compound & symmetry & case & method & remark & ²⁹Si Fermi contact term [MHz] & anisotropic part b of the silicon-29 hyperfine interaction (where A∥ = a + 2b) [MHz] \\
\hline
4H-SiC & P63mc & B on Si's site next to Cl on C's site, 4H polytype, charge +1, spin 1/2, on the hexagonal site of C and the quasi-cubic site of Si, about C1 symmetry, nucleus: Si with 4 C at 1.87 to 1.90 Å, 3.14 Å from the atom with the most spin & DFT-HSE06 & rough, as it's sensitive to the k-mesh; the isotropic part lacks core polarization & -23.6 & -1.20 \\
diamond cubic Si & - & point defect Bi$_{Si}$, charge 0, spin 1/2, about Td symmetry, nucleus: Si with 4 Si at 2.36 Å, 5.91 Å from the atom with the most spin, mean of 24 alike & PBEsol on HSE06 geometries & the cell is far too small for this state; rough, as it's sensitive to the k-mesh; the isotropic part lacks core polarization & -6.62 & -0.09 \\